Within r²SCAN+rVV10, orthorhombic ThGdKTe6 (space group Amm2) is found to have a formation enthalpy of -1.21 eV atom⁻¹.
Within r²SCAN+rVV10, monoclinic Al3AsTe3 (space group Cm) is found to have an E above hull of 23 meV atom⁻¹, an E_coh of 3.64 eV atom⁻¹, a density of 4.46 g cm⁻³ and a SOC-corrected formation energy of -0.519 eV atom⁻¹.
Ru4AlGe3 (space group P4/mmm) was studied in r2SCAN, where its average Bader volume of Ru equals 16.7 Å^3, its average Bader volume of Al equals 5.2 Å^3 and its average Bader volume of Ge equals 11.9 Å^3.
Within r2SCAN, monoclinic AuAg4Pd (space group C2/m) is found to have an optical absorption per unit volume of a small spherical particle in water between 400 and 700 nm of 30 μm²/μm³ and an optical absorption per unit volume of a small spherical particle in water between 700 and 1350 nm of 3.4 μm²/μm³.
Within r2SCAN, monoclinic Pt2YGe3 (space group C2/m) is found to have an avg. Bader charge (Y) of 1.78 e, an avg. Bader charge (Pt) of -1.20 e and an avg. Bader charge (Ge) of 0.21 e.
Within r2SCAN, rhombohedral IrYF6 (space group R-3) is found to have an E above hull of 73 meV atom⁻¹, an E_coh of 5.01 eV atom⁻¹, a density of 5.50 g cm⁻³ and a SOC-corrected formation energy of -2.958 eV atom⁻¹.
cubic ZnCoSb (space group F-43m) was studied in r2SCAN, where its elastic constant C11 equals 174 GPa, its elastic constant C12 equals 95.0 GPa and its elastic constant C44 equals 46.9 GPa.
Within r²SCAN+rVV10, the 155Gd Mössbauer parameters of orthorhombic Ag3Gd2RbTe5 (space group Cmcm) is found to have a gadolinium isomer shift δIS (rel. to source in SmPd3 matrix) of 0.58 mm/s, a quadrupolar coupling constant at the Gd nucleus of -2.39 mm/s, an electric field gradient Vzz at Gd of -5.42 ×10²¹ V/m² and an EFG asymmetry (Gd) of 0.40.
Within r2SCAN, VFe2AlB4 (space group Pmmm) is found to have a DOS at EF of 0.21 per eV per atom.
monoclinic Au8CuGe2 (space group C2/m) was studied in r2SCAN, where its Drude plasma energy ħΩ_p equals 5.48 eV, its rms band velocity at the Fermi level equals 8.18 ×10⁵ m/s, its ρλ equals 14.1 ×10⁻¹⁶ Ω m², its smallest principal plasma frequency equals 5.14 eV, its largest intraband plasma frequency equals 5.66 eV and its best-axis ρλ equals 13.4 ×10⁻¹⁶ Ω m².
Within r²SCAN+rVV10, orthorhombic AlBa2Sb2 (space group Ibam) is found to have a lightness (L*) of 63, an a* (CIELAB colour) of 0.00, a CIE b* of -6 and a chroma C* of 6.
monoclinic Rh2NiNa2S6 (space group C2/m) was studied in r2SCAN, where its volume equals 18.7 Å³ per atom.